DFT results

transition-state theory on r2SCAN+rVV10 predicts that trichloro(cyclopentadienyl)hafnium adsorbed on model Ru native oxide: disordered RuO2 overlayer on Ru(0001), 3.8 OH per nm² (slab cell with a surface area of 1.57 nm²) (remark: not checked against measurements; a structure isn't fully relaxed; includes a change of the surface's moments; one patch of a glass that a learned potential made) has an Arrhenius activation energy E_a,des for desorption of the intact molecule, T = 250 °C of 2.23 eV, a log10 of the prefactor of molecular desorption in s⁻¹ at 250 °C of 19.0, a log10(k_des/s⁻¹) for molecular desorption at 150 °C of -7.5, a log10(k_des/s⁻¹) for molecular desorption at 250 °C of -2.4, a log10(k_des/s⁻¹) for molecular desorption at 350 °C of 1.0 and a log10(k_des/s⁻¹) for molecular desorption at 450 °C of 3.5.
transition-state theory on ωB97M-V//r2SCAN+rVV10 gives trichloro(cyclopentadienyl)hafnium adsorbed on a full inhibitor layer of aniline (bound by aniline + OH* → C6H6N* + H2O; 4.2 per nm²), less one molecule per cell, on amorphous HfO2 with 6.7 OH per nm² (1.19 nm² cell) (remark: not checked against measurements; one patch of a glass that a learned potential made; with estimated vibrations) an Arrhenius activation energy E_a,des for desorption of the intact molecule, T = 250 °C of 0.84 eV, a log10(k_des/s⁻¹) for molecular desorption at 150 °C of 7.8, a log10(k_des/s⁻¹) for molecular desorption at 250 °C of 9.7 and a log10(k_des/s⁻¹) for molecular desorption at 350 °C of 11.0.
transition-state theory on optB88-vdW//r2SCAN+rVV10 gives MoCl5 adsorbed on a full inhibitor layer of (dimethylamino)trimethylsilane (bound by SiMe3(NMe2) → SiC5H14N* + ½ H2; 1.9 per nm²), less one molecule per cell, on clean (110) facet of Cu (slab cell with a surface area of 1.08 nm²) (remark: not checked against measurements; the inhibitors move aside, over an unknown barrier; with estimated vibrations) an Arrhenius activation energy E_a,des for desorption of the intact molecule, T = 400 °C of 4.02 eV, a log10(k_des/s⁻¹) for molecular desorption at 250 °C of -20.5, a log10(k_des/s⁻¹) for molecular desorption at 400 °C of -11.8 and a log10(k_des/s⁻¹) for molecular desorption at 550 °C of -6.3.
transition-state theory on HSE06-D3(BJ)//r2SCAN+rVV10 gives MoO2Cl2 adsorbed on a full inhibitor layer of butanethiol (bound by BuSH + OH* → C4H9S* + H2O; 3.0 per nm²) on hydroxylated m-ZrO2(-111) surface (4.5 bridging OH/nm²) (slab cell with a surface area of 1.33 nm²) (remark: not checked against measurements; with estimated vibrations) an Arrhenius activation energy E_a,des for desorption of the intact molecule, T = 400 °C of 2.26 eV, a log10(k_des/s⁻¹) for molecular desorption at 250 °C of -3.2, a log10(k_des/s⁻¹) for molecular desorption at 400 °C of 1.7 and a log10(k_des/s⁻¹) for molecular desorption at 550 °C of 4.8.
transition-state theory on rev-vdW-DF2//r2SCAN+rVV10 gives HfCl4 adsorbed on a full inhibitor layer of benzoic acid (bound by PhCOOH + OH* → C7H5O2* + H2O; 3.4 per nm²), less one molecule per cell, on a-SiO2 (4.1 OH/nm²) (slab cell with a surface area of 1.45 nm²) (remark: not checked against measurements; one patch of a glass that a learned potential made; the slab has a lower form; with estimated vibrations) an Arrhenius activation energy E_a,des for desorption of the intact molecule, T = 250 °C of 1.33 eV, a log10(k_des/s⁻¹) for molecular desorption at 150 °C of 2.4, a log10(k_des/s⁻¹) for molecular desorption at 250 °C of 5.5 and a log10(k_des/s⁻¹) for molecular desorption at 350 °C of 7.5.
transition-state theory on optB88-vdW//r2SCAN+rVV10 gives tricarbonyl(trimethylenemethane)ruthenium adsorbed on a full inhibitor layer of aniline (bound by aniline → C6H6N* + ½ H2; 3.5 per nm²), less one molecule per cell, on W(110), with half a layer of O in threefold hollows (2×1) (1.70 nm² cell) (remark: not checked against measurements; with estimated vibrations) an Arrhenius activation energy E_a,des for desorption of the intact molecule, T = 250 °C of 1.02 eV, a log10(k_des/s⁻¹) for molecular desorption at 150 °C of 5.4, a log10(k_des/s⁻¹) for molecular desorption at 250 °C of 7.8 and a log10(k_des/s⁻¹) for molecular desorption at 350 °C of 9.3.
transition-state theory on optB88-vdW//r2SCAN+rVV10 gives bis(ethylcyclopentadienyl)ruthenium adsorbed on a full inhibitor layer of benzoic acid (bound by PhCOOH → C7H5O2* + ½ H2; 1.9 per nm²), less one molecule per cell, on clean (0001) facet of Ru (slab cell with a surface area of 1.57 nm²) (remark: not checked against measurements; the inhibitors move aside, over an unknown barrier; with estimated vibrations) an Arrhenius activation energy E_a,des for desorption of the intact molecule, T = 250 °C of 2.42 eV, a log10(k_des/s⁻¹) for molecular desorption at 150 °C of -10.4, a log10(k_des/s⁻¹) for molecular desorption at 250 °C of -4.9 and a log10(k_des/s⁻¹) for molecular desorption at 350 °C of -1.1.
transition-state theory on rev-vdW-DF2//r2SCAN+rVV10 gives MoCl5 adsorbed on bare cubic TaN(100), distorted (slab cell with a surface area of 1.54 nm²) (remark: not checked against measurements; a structure isn't fully relaxed; includes a rearrangement of the surface; its electronic state is in doubt; the ideal slab's distortion is peculiar to this cell) an Arrhenius activation energy E_a,des for desorption of the intact molecule, T = 250 °C of 6.95 eV, a log10(k_des/s⁻¹) for molecular desorption at 150 °C of -63.4, a log10(k_des/s⁻¹) for molecular desorption at 250 °C of -47.5, a log10(k_des/s⁻¹) for molecular desorption at 350 °C of -36.8 and a log10(k_des/s⁻¹) for molecular desorption at 450 °C of -29.1.